Calculated properties

Within rev-vdW-DF2, Hf(CH3O)(MeCp)2(NH2) adsorbed on Hf/N-terminated HfN(100) is found to have a total net Bader charge summed over the adsorbate atoms of -0.77 e, a ΔΦ (after minus before adsorption) at one adsorbate per 1.54 nm² of -0.20 eV and a highest-frequency harmonic mode of the adsorbate of 3419 1/cm.
CH3CH(CH3)OH(ads) on Rh(111) with an initial EtCp coverage of 1.9 per nm² (cell cross-section 1.57 nm^2) was studied in rev-vdW-DF2, where its total net Bader charge summed over the adsorbate atoms equals -0.02 e, its Δφ on adsorption equals -0.10 eV and its highest-frequency harmonic mode of the adsorbate equals 3339 1/cm.
atomic O adsorbed on Ru(0001) precovered with 2.9 PF3 per nm² (1.02 nm² cell) was studied in rev-vdW-DF2, where its total net Bader charge summed over the adsorbate atoms equals -0.86 e, its Δφ on adsorption equals 0.01 eV and its highest-frequency harmonic mode of the adsorbate equals 474 1/cm.
SiClI adsorbed on Sc/Si-terminated ScSi(010) (axes c < a < b) was studied in rev-vdW-DF2, where its total net Bader charge summed over the adsorbate atoms equals -1.19 e, its ΔΦ (after minus before adsorption) at one adsorbate per 1.16 nm² equals 1.28 eV and its highest-frequency harmonic mode of the adsorbate equals 393 1/cm.
C2H4 adsorbed on bare MgO(100) (coverage 0.71 per nm², intact) was studied in r²SCAN+rVV10, where its q_ads (Bader, net) equals -0.03 e and its vacuum-level change caused by the adsorbate equals -0.08 eV.
SiH3SiH2 on the Si-terminated (10-12) surface of TaSi2 precovered with 15.7 F/nm² (cell cross-section 1.53 nm^2) was studied in rev-vdW-DF2 (remark: the surface itself rearranges; the layer rearranges into a lower form than its reference; an adsorbed state may be short-lived; the layer has a lower arrangement that the search missed; the search may have missed a lower arrangement of the layer; may include a further rebuilding of the surface), where its total net Bader charge summed over the adsorbate atoms equals 0.38 e, its Δφ on adsorption equals -0.38 eV and its highest-frequency harmonic mode of the adsorbate equals 2198 1/cm.
Within r²SCAN+rVV10, AlHMe2 adsorbed on bare monoclinic HfO2(-111) (non-dissociative adsorption, θ = 0.76 nm⁻²) is found to have a q_ads (Bader, net) of 0.14 e and a vacuum-level change caused by the adsorbate of 0.14 eV.
Within rev-vdW-DF2, Al(Me-amd) adsorbed on Al/Cu-terminated η2-CuAl(001) (axes b < c < a) (Me-amd: N,N'-dimethylacetamidinate) is found to have a total net Bader charge summed over the adsorbate atoms of -1.05 e, a ΔΦ (after minus before adsorption) at one adsorbate per 1.23 nm² of -0.52 eV and a highest-frequency harmonic mode of the adsorbate of 3012 1/cm.
Within r²SCAN+rVV10, SiMe3(NHSiMe3) adsorbed on fluorinated bixbyite Y2O3(111), with 3.1 bridging F per nm² (non-dissociative adsorption, θ = 0.52 nm⁻²) is found to have a q_ads (Bader, net) of 0.00 e and a vacuum-level change caused by the adsorbate of -0.37 eV.
Within rev-vdW-DF2, adsorbed WO2Cl2 on the Si-terminated tetragonal-phase WSi2(112) slab with a preadsorbed CH3 coverage of 4.8 nm⁻² (cell cross-section 1.24 nm^2) (remark: the surface itself rearranges; the layer rearranges into a higher form than its reference, and a lower one may exist) is found to have a total net Bader charge summed over the adsorbate atoms of -2.00 e, a Δφ on adsorption of 0.49 eV and a highest-frequency harmonic mode of the adsorbate of 623 1/cm.
Within rev-vdW-DF2, Al(dmap)(CH3) adsorbed on Al/Ni-terminated NiAl(110) precovered with 3.2 Al(CH3) per nm² (0.94 nm² cell, dmap: 1-dimethylamino-2-propoxide) is found to have a total net Bader charge summed over the adsorbate atoms of 0.28 e, a Δφ on adsorption of -1.05 eV and a highest-frequency harmonic mode of the adsorbate of 3077 1/cm.
NH2NH adsorbed on Mo(110) precovered with 6.2 I per nm² (1.12 nm² cell) was studied in rev-vdW-DF2, where its total net Bader charge summed over the adsorbate atoms equals -0.49 e, its Δφ on adsorption equals -0.21 eV and its highest-frequency harmonic mode of the adsorbate equals 3292 1/cm.